Simulation summary

compound & space group & system & theory & remark & result \\
\hline
Na2Sb4O7 & C2/c & - & r2SCAN & without LO-TO splitting & highest zone-center phonon 714 cm⁻¹ \\
BiGaSeO$_{6}$ & P$\bar{3}$1c & at T = 300 K & r2SCAN & - & lattice thermal conductivity within one 100 nm grain (a) 4.1 W/(m K); lattice thermal conductivity within one 100 nm grain (b) 4.1 W/(m K); lattice thermal conductivity within one 100 nm grain (c) 3.1 W/(m K) \\
η-Mn$_{3}$N$_{2}$ & I4/mmm & - & r2SCAN & - & thermal expansion at 300 K (a) 13.6 ppm/K; thermal expansion at 300 K (b) 13.6 ppm/K; thermal expansion at 300 K (c) 2.8 ppm/K \\
EuCuP & P6$_{3}$/mmc & - & r2SCAN & - & percent change of axes for 1 percent of volume (a) 0.26; percent change of axes for 1 percent of volume (c) 0.47 \\
ScAlCO & R$\bar{3}$m & - & r2SCAN & - & mean on site force constant (Sc) 210 N/m; mean on site force constant (Al) 280 N/m; mean on site force constant (C) 257 N/m; mean on site force constant (O) 207 N/m \\
BaCaAl$_{4}$O$_{8}$ & Imm2 & holes & HSE06+SOC & The holes are so heavy that they may hop rather than move in bands, which the calculation assumes & Seebeck coefficient at 600 K (doping 1e+18 per cm³) 810 μV/K; Seebeck coefficient at 600 K (doping 1e+19 per cm³) 612 μV/K; Seebeck coefficient at 600 K (doping 1e+20 per cm³) 414 μV/K; Seebeck coefficient at 600 K (doping 1e+21 per cm³) 217 μV/K \\
YPtSn & P$\bar{6}$2m & - & r2SCAN & - & electron phonon coupling lambda 0.20; three lowest branches share of lambda 36 %; superconducting temperature 0.00 K; superconducting temperature anisotropic 0.00 K; Sommerfeld coefficient with phonon enhancement 2.5 mJ/(K² mol of formula units); states of both spins at Fermi level 0.30 per eV per atom \\
SrCu$_{2}$S$_{2}$ & Pnma & - & r2SCAN & - & rms displacement along one axis at 298 K (Sr) 0.096 Å; rms displacement along one axis at 298 K (Cu) 0.123 Å; rms displacement along one axis at 298 K (S) 0.090 Å \\